[HSE06 on r²SCAN geometries] amorphous In-Ga-Zn oxide (In:Ga:Zn = 10:1:1), O atom (bonded to 3 In at 2.13 to 2.15 Å), defect-free, quenched sample 5 (remark: such values missed their lab check; a learned potential made the glass): electric quadrupole coupling constant C_Q of the O-17 nucleus = 5.03 MHz
[HSE06 on r²SCAN geometries] amorphous multicomponent oxide with In, Ga and Zn cations in a mole ratio of 1:4:1, O atom (bonded to 2 Ga and 1 Zn at 1.81 to 2.07 Å), pristine structure from quench run 3 (remark: such values missed their lab check; a learned potential made the glass): electric quadrupole coupling constant C_Q of the O-17 nucleus = 6.28 MHz